{"compound": "zinc-blende aluminum phosphide", "space_group": "F-43m, cubic", "system": "F-on-P substitution (F_{P}), charge state 0, off-center F resembling a vacancy-interstitial pair, defect density 1e20 cm⁻³", "method": "HSE06 (partly with r2SCAN force constants) + T-matrix and Boltzmann transport", "remark": "the same calculation in r2SCAN missed its lab check", "phonon thermal conductivity at room temperature with mean free paths limited to 20 nm by boundary scattering [W/m·K]": 9.77, "phonon thermal conductivity at room temperature with mean free paths limited to 100 nm by boundary scattering [W/m·K]": 17.5, "phonon thermal conductivity at room temperature with mean free paths limited to 1000 nm by boundary scattering [W/m·K]": 27.9}
{"compound": "bare W(110) versus amorphous Si₃N₄ with 4.3 NH₂ and 4.3 NH per nm²", "system": "initial uptake of WCl5 after the inhibitor (dimethylamino)trimethylsilane (100 Pa; a layer with a one-molecule gap in each cell wherever it stays), 10 Pa precursor partial pressure", "method": "transition-state theory on r2SCAN+rVV10 (no better than guessing on published processes)", "remark": "this method missed its lab check on sticking probabilities; first steps on ideal surfaces, not a film's selectivity; one patch of a glass that a learned potential made; the slab has a lower form; this approach missed its lab check on selectivity; uptake on W(110) may be too high", "log10 of the uptake rate ratio of W(110) to Si₃N₄ at 250 °C": 0.0, "log10 of the uptake rate ratio of W(110) to Si₃N₄ at 400 °C": 0.0, "log10 of the uptake rate ratio of W(110) to Si₃N₄ at 550 °C": 0.0}
{"compound": "am-SiO₂ with a surface OH concentration of 4.1 per nm²", "system": "O atom (in Cl4HOSi2; bonded to H and Si; donating an H bond to O) of the adsorbed product of the step O-Si(SiCl3)Cl2* + H2O → O-Si(SiCl3)Cl(OH)* + HCl (earlier: Si2Cl6 binds at O-H and loses Cl as HCl; SiCl3 = trichlorosilyl), θ = 0.69 nm⁻²", "method": "r2SCAN on r2SCAN+rVV10 geometries", "remark": "one small patch, and a learned potential made the glass; the surface is metastable, as it has a lower form; the product may have lower forms", "net Bader charge of the oxygen atom in the ground state [e]": -1.50, "Bader charge of O with the core hole (hole charge included) [e]": -0.88, "adsorbate's uptake of Bader electrons in response to core ionisation (overstates the charge transfer)": 0.12}
{"compound": "scission of the Si-N bond of Si(NH₂)₂(OH)-NHSiH₃ (a Si3N4 model cluster) by H₂PO₄⁻ in aqueous solution", "system": "associative attack at 1 molar etchant, with 3 more water molecules included explicitly", "method": "ωB97M-V/C-PCM//B3LYP-D4", "remark": "this method missed its lab check; the change with temperature is unreliable; ωB97M-V's Si-N barriers are far below those from measured etch rates", "log10 of the pseudo-first-order Eyring rate constant per bond in s⁻¹ at 80 °C and 1 mol/L etchant": 3.9, "log10 of the pseudo-first-order Eyring rate constant per bond in s⁻¹ at 160 °C and 1 mol/L etchant": 3.7}
{"compound": "an O vacancy with added 2 F near the interface of amorphous Al2O3 on amorphous InGaZn4O7", "system": "2.2 Å into the amorphous InGaZn4O7 from interface 1", "method": "HSE06", "remark": "one site in one model; a lower structure may be missing; not checked against measurements", "binding energy, positive = bound, referenced to 2 separate F interstitial atoms 7.0 Å into the amorphous InGaZn₄O₇, at EF = EV(a-InGaZn₄O₇) [eV]": -3.33, "binding energy (positive if bound) relative to 2 separate atoms of interstitial F 7.0 Å into the amorphous InGaZn₄O₇, Fermi level at mid-gap of amorphous InGaZn₄O₇ [eV]": 1.62}
{"compound": "isolated Si⁰–Te⁰ atom pair", "system": "pair energy minus the sum of the isolated-atom energies, lowest state found", "method": "scalar-relativistic ωB97M-V", "remark": "not checked against measurements", "interaction potential at an internuclear distance of 0.25 Å [eV]": 7761.5, "interaction potential at an internuclear distance of 0.3 Å [eV]": 5178.8, "interaction potential at an internuclear distance of 0.35 Å [eV]": 3586.9, "interaction potential at an internuclear distance of 0.4 Å [eV]": 2528.1, "interaction potential at an internuclear distance of 0.45 Å [eV]": 1829.6, "interaction potential at an internuclear distance of 0.5 Å [eV]": 1360.5}
{"compound": "gas-phase ion-pair formation e⁻ + MeCH=NH → CH3CHN⁺ (rearranged) + H⁻ + e⁻", "system": "parent molecule: ethanimine", "method": "CCSD(T)//ωB97X-D3(BJ)", "remark": "not checked against measurements", "0 K thermochemical threshold energy [eV]": 9.55}
{"compound": "RP-type layered perovskite Ba₃Ti₂O₇", "system": "(001) film at +2% biaxial strain, space group Fmm2", "method": "r2SCAN+rVV10", "remark": "not checked against measurements", "mean bond distance around Ba [Å]": 2.817, "min. Ba bond length [Å]": 2.712, "effective coordination number (ECN) of barium": 9.7, "maximum deviation of barium from its ideal crystallographic position [Å]": 0.12, "mean bond distance around Ti [Å]": 1.948, "min. Ti bond length [Å]": 1.873}
{"compound": "cubic gallium arsenide", "space_group": "F-43m, cubic", "system": "relaxed [111] tensile loading at a fixed hydrostatic pressure of −2 GPa, stress and strain measured from equilibrium at that pressure", "method": "r2SCAN", "length of the most stretched Ga–As bond at 0% tensile strain [Å]": 2.480, "length of the most stretched Ga–As bond at 1% tensile strain [Å]": 2.496, "length of the most stretched Ga–As bond at 2.5% tensile strain [Å]": 2.522, "length of the most stretched Ga–As bond at 5% tensile strain [Å]": 2.571, "length of the most stretched Ga–As bond at 7.5% tensile strain [Å]": 2.629, "length of the most stretched Ga–As bond at 10% tensile strain [Å]": 2.697}
{"compound": "HfO₂/SiO₂/Si(110)", "system": "O atom (bonded to 2 Si at 1.61 to 1.63 Å with an angle of 135°; 2.6 Å into the amorphous SiO2 from the SiO2/HfO2 interface nearest the channel's lower face) in a stack", "method": "HSE06", "remark": "one small model of the interface", "IAO partial charge on O in the ground state [e]": -0.91}
{"compound": "sapphire (alumina)", "system": "Si-on-Al substitution (Si_{Al}), q = -1, defect density 1×10²⁰ cm⁻³, without phonon-carrier scattering, orientational average", "method": "r2SCAN + T-matrix and Boltzmann transport", "remark": "this method missed its lab check on dopants that give free carriers", "lattice thermal conductivity at room temperature with defect scattering from the mass difference only [W/m·K]": 39.5}
{"compound": "an isolated pair of neutral P and Zn atoms", "system": "lowest electronic state found, relative to the separate atoms", "method": "scalar-relativistic r2SCAN", "remark": "not checked against measurements", "interaction potential at an internuclear distance of 0.2 Å [eV]": 8563.6, "interaction potential at an internuclear distance of 0.25 Å [eV]": 5358.4, "interaction potential at an internuclear distance of 0.3 Å [eV]": 3496.6, "interaction potential at an internuclear distance of 0.35 Å [eV]": 2350.5, "interaction potential at an internuclear distance of 0.4 Å [eV]": 1634.4, "interaction potential at an internuclear distance of 0.45 Å [eV]": 1177.9}
{"compound": "Hf adatom on a free-standing 1T-ZrS₂ monolayer with a nearest-neighbour S divacancy across the layer, one vacancy in the top and one in the bottom face", "system": "TS for passing through the sheet", "method": "r2SCAN+rVV10", "ΔE_def(sheet) [eV]": 1.67}
{"compound": "bulk solid phase of ZrF₄", "space_group": "C2/c", "system": "etch reaction ZrF4(s) + HI(g) → ZrF3I(g) + HF(g)", "method": "r2SCAN+rVV10", "overall energy of reaction per atom etched [eV]": 2.89}
{"compound": "silicon (001) with a three-layer germanium overlayer and a clean (2×1) surface", "system": "reaction Si2H6(g) → Si2H5* + H* (dissociative adsorption) at the two atoms of one dimer (bare Ge and bare Ge), 2.36 nm² supercell", "method": "transition-state theory on RPBE//r2SCAN+rVV10", "remark": "r2SCAN+rVV10 missed its lab check on barriers", "decadic logarithm of the rate per available site in 1/s, from the gas phase over the barrier, at 1 Torr and 400 °C": -5.0, "decadic logarithm of the rate per available site in 1/s, from the gas phase over the barrier, at 1 Torr and 600 °C": -3.5, "decadic logarithm of the rate per available site in 1/s, from the gas phase over the barrier, at 1 Torr and 800 °C": -2.4, "decadic logarithm of the rate per available site in 1/s, from the gas phase over the barrier, at 1 Torr and 1000 °C": -1.7}
{"compound": "L12 Pt₃In", "method": "PBEsol + Boltzmann transport with electron-phonon scattering", "remark": "the same calculation in r2SCAN missed its lab check on Hall coefficients for a constant mean free path", "295 K ordinary Hall coeff. (low field, − for electrons, + for holes) [×10⁻¹⁰ m³/C]": 3.49, "lattice-scattering-limited Hall mobility at 295 K [cm²/Vs]": 18}
{"compound": "reaction GaCl(PH₃)(g) + e⁻ → Ga(PH₃)⁺(g) + Cl⁻(g) + e⁻", "method": "B2GP-PLYP-D3(BJ)//ωB97X-D3(BJ)", "remark": "not checked against measurements", "0 K thermochemical threshold energy [eV]": 6.45}
{"compound": "monoclinic ZrO2", "space_group": "P21/c", "system": "Ar migration by the interstitial mechanism, path: the lowest for long-range travel within one plane, charge 0", "method": "r2SCAN", "remark": "not checked against measurements", "lowest principal component of the activation elastic dipole tensor, transition state minus the orientation average of the ground state (positive if the crystal expands) [eV]": -1.2, "middle principal value of the elastic dipole difference between the transition state and the orientational average of the ground state, positive for expansion [eV]": 13.8, "maximum eigenvalue of the elastic dipole difference P_saddle − ⟨Pgs⟩, with ⟨ ⟩ the average over orientations (positive = expansive) [eV]": 26.6}
{"compound": "amorphous InGaZnO4 (cooled at 270 K/ps)", "system": "O atom (bonded to 2 Ga and 1 Zn; 2.78 Å from the defect) at an O vacancy holding one H (charge +1; as H on metal; the missing O was bonded to 1 Ga and 3 Zn; nearest metals Ga at 1.8 Å, Zn at 2.1 Å, Zn at 2.3 Å, Zn at 2.8 Å and Zn at 2.9 Å)", "method": "r2SCAN", "remark": "not checked against measurements; a learned potential made the glass; without the cell's charged background, about 0.2 eV higher per unit of positive charge; with the core hole its sign may differ", "initial-state O 1s core-level shift (CLS) from the mean O binding energy in the defect-free film [eV]": 0.12, "ΔEB(O 1s, initial state) with respect to the same site in the defect-free cell [eV]": 0.05}
{"compound": "aqueous oxidation of the Si-C bond of Si(OH)3-CH3 (a cluster model of a low-k organosilicate) by peracetic acid", "system": "3 extra explicit H2O, [etchant] = 1 M, multistep oxidation pathway", "method": "B3LYP-D4/C-PCM", "remark": "this method missed its lab check", "Gibbs free energy rise ΔG (25 °C, between the two barrier-defining points of ωB97M-V) [kJ/mol]": 133.9}
{"compound": "Si(100)-(2×1) with H-Si-Si-H surface dimers (one H per dimer atom)", "system": "(tert-butyl)phosphine adsorbed, surface cell area 1.18 nm²", "method": "r2SCAN+rVV10", "μ_cell(after adsorption) − μ_cell(before adsorption), positive for the positive end outward [e Å]": 0.23, "ΔZPE for adsorption [eV]": 0.02, "ΔS_ads (harmonic, 250 °C, 1 bar) [J/(mol K)]": -155}
{"compound": "nitrogen as an impurity at the Σ = 11 (113) symmetrical tilt boundary about [1-10] in b.c.c. molybdenum", "system": "interstitial solute, 1.01×10¹⁴ atoms/cm²", "method": "r2SCAN + Landauer transport", "remark": "this method missed its lab check on pure metals' clean boundaries; may not be converged", "segregation-induced change in GB specific resistance [fΩ m²]": -0.031, "specific resistance [fΩ m²]": 0.827, "⟨R⟩, average electron reflection probability [%]": 50.2, "Landauer conductance per unit area [×10¹⁵ S/m²]": 0.6076}
{"compound": "gaseous Al(OAc)3", "system": "name: tris(acetato)aluminium", "method": "PBE0-D3(BJ)//ωB97X-D3(BJ)", "remark": "not checked against measurements; the ion is at best metastable", "adiabatic electron affinity (rearranged anion) [eV]": -0.47, "VDE of the rearranged anion [eV]": 2.27}
{"compound": "Ru (0001), bare", "system": "reaction RuCpEt(CO)2 → Ru(C5H5)Et(CO)* + CO* (RuCpEt(CO)2 = dicarbonyl(cyclopentadienyl)(ethyl)ruthenium) at a full inhibitor layer of acetylacetone (enol) (bound by Hacac → C5H7O2* + ½ H2; 2.5 per nm²), less one molecule per cell,, surface cell area 1.57 nm²", "method": "rev-vdW-DF2//r2SCAN+rVV10", "remark": "not checked against measurements; the top may be a constrained point on the way into the layer", "apparent barrier (transition state vs. separated reactants) [eV]": 0.06, "TS energy on the inhibited surface relative to that on the uninhibited surface, each at its best site [eV]": 2.71}